DFT results

Crystal, Space group, System, Functional, Remark, Indium-115 isotropic HFC constant [MHz], ¹¹⁵In anisotropic HF coupling A_aniso (A∥ = A_iso + 2A_aniso) [MHz]
bixbyite indium(III) oxide, "Ia-3, #206", "point defect Cd_In, charge +1, spin 1, on the In site with 6 O at a mean 2.19 Å, about C2 symmetry, nucleus: In with 6 O at 2.13 to 2.19 Å, 2.19 Å from the atom with the most spin, mean of 2 alike", r2SCAN on HSE06 geometries, "a lower, rearranged state exists; the isotropic part lacks core polarization", -68.7, -1.14
zinc-blende InP, F-43m, "S on P's site next to a vacancy of P, charge +1, spin 1/2, about C1 symmetry, nucleus: In with 3 P at 2.56 to 2.60 Å and 1 In at 3.22 Å, with the most spin", HSE, this charge is never the stable one; the isotropic part lacks core polarization, 1870, 87.6